amorphous gallium zinc oxide with an atomic Ga:Zn ratio of 1:1, O atom (bonded to 2 Ga and 2 Zn; 3.24 Å from the defect) at an O vacancy holding two H (charge +2; as one H on metal and a hydroxyl; the missing O was bonded to 2 Ga and 1 Zn; nearest metals Ga at 1.8 Å, Zn at 2.2 Å, Ga at 2.9 Å, Zn at 3.1 Å and Ga at 3.2 Å)
functional: r2SCAN
remark: not checked against measurements; a learned potential made the glass; without the cell's charged background, about 0.2 eV higher per unit of positive charge; with the core hole its sign may differ
ΔEB(O 1s, initial state) with respect to the pristine-film O average: 0.81 eV
O 1s binding energy shift in the initial-state approximation, relative to the same atom without the defect: -0.25 eV

amorphous In-Ga-Zn-O (In:Ga:Zn = 3:2:1), O atom (neighbours Ga at 1.91 Å (which has 4 O), In at 2.05 Å (5 O), In at 2.14 Å (5 O); 2.52 Å from the defect) at an O vacancy holding one H (charge -1; as H on metal; the missing O was bonded to 2 In, 1 Ga and 1 Zn; nearest metals Ga at 1.9 Å, Zn at 2.1 Å, In at 2.2 Å, In at 2.4 Å and In at 3.6 Å)
functional: r2SCAN
remark: not checked against measurements; a learned potential made the glass; it may ionize in a larger cell; metals trap two of the electrons, and in HSE06 such forms are almost never as stable as charge +1; without the cell's charged background, about 0.2 eV higher per unit of positive charge; with the core hole its sign may differ
ΔEB(O 1s, initial state) with respect to the pristine-film O average: -0.75 eV
O 1s binding energy shift in the initial-state approximation, relative to the same atom without the defect: -0.67 eV

amorphous In-Ga-Zn-O (In:Ga:Zn = 2:3:1), O atom (bonded to 1 In and 2 Ga; 3.83 Å from the defect) (the higher in shift of 2 such) at interstitial H (charge +1; as a hydroxyl; nearest metals Ga at 2.5 Å, In at 2.6 Å, In at 2.6 Å, In at 2.8 Å and Zn at 3.2 Å)
functional: r2SCAN
remark: not checked against measurements; a learned potential made the glass; includes a lasting rearrangement of the glass; without the cell's charged background, about 0.2 eV higher per unit of positive charge; with the core hole its sign may differ
ΔEB(O 1s, initial state) with respect to the pristine-film O average: 0.70 eV
O 1s binding energy shift in the initial-state approximation, relative to the same atom without the defect: 0.20 eV

amorphous indium gallium oxide with an atomic In:Ga ratio of 1:5, O atom (bonded to 1 In and 2 Ga; to 2 Ga without the defect; 3.53 Å from the defect) at an O vacancy (charge +2; the missing O was bonded to 1 In and 2 Ga; nearest metals Ga at 2.5 Å, In at 2.7 Å, In at 3.4 Å, Ga at 3.6 Å and Ga at 3.7 Å)
functional: r2SCAN
remark: not checked against measurements; a learned potential made the glass; includes a lasting rearrangement of the glass; without the cell's charged background, about 0.2 eV higher per unit of positive charge; with the core hole its sign may differ
ΔEB(O 1s, initial state) with respect to the pristine-film O average: -0.01 eV
O 1s binding energy shift in the initial-state approximation, relative to the same atom without the defect: -0.20 eV

amorphous In-Ga-Zn-O (In:Ga:Zn = 2:1:3), O atom (bonded to 3 In and 1 Zn; 3.25 Å from the defect) at interstitial H (charge -1; as H on metal; nearest metals Ga at 1.6 Å, In at 2.1 Å, In at 2.9 Å, Zn at 3.4 Å and Ga at 3.7 Å)
functional: r2SCAN
remark: not checked against measurements; a learned potential made the glass; usually not the lowest form at this charge; includes a lasting rearrangement of the glass; without the cell's charged background, about 0.2 eV higher per unit of positive charge; with the core hole its sign may differ
ΔEB(O 1s, initial state) with respect to the pristine-film O average: -0.20 eV
O 1s binding energy shift in the initial-state approximation, relative to the same atom without the defect: -0.15 eV

amorphous indium zinc oxide with an atomic In:Zn ratio of 1:2, O atom (of a hydroxyl; neighbours In at 2.18 Å (which has 6 O), In at 2.19 Å (6 O); H at 0.967 Å; 0.97 Å from the defect) at an O vacancy holding two H (charge +2; as one H on metal and a hydroxyl; the missing O was bonded to 2 In and 2 Zn; nearest metals Zn at 1.9 Å, In at 2.4 Å, Zn at 2.7 Å, In at 2.7 Å and Zn at 3.1 Å)
functional: r2SCAN
remark: not checked against measurements; a learned potential made the glass; without the cell's charged background, about 0.2 eV higher per unit of positive charge; with the core hole its sign may differ
ΔEB(O 1s, initial state) with respect to the pristine-film O average: 0.75 eV
O 1s binding energy shift in the initial-state approximation, relative to the same atom without the defect: 1.29 eV